Calculated properties

Calculations on W_Si in elemental silicon (Si) (lowest-energy configuration for each charge state) with DFT-HSE06 yield a change in formation energy at a hydrostatic volume change of -1.5% (charge 0) of 60 meV, a change in formation energy at a hydrostatic volume change of +1.5% (charge 0) of -59 meV, a change in formation energy at -2% biaxial strain in the (001) plane in the most favourable orientation (charge 0) of 78 meV, a change in formation energy at +2% biaxial strain in the (001) plane in the most favourable orientation (charge 0) of -114 meV, a change in formation energy at -1% strain under uniaxial stress along [110] in the most favourable orientation (charge 0) of 20 meV and a change in formation energy at +1% strain under uniaxial stress along [110] in the most favourable orientation (charge 0) of -26 meV.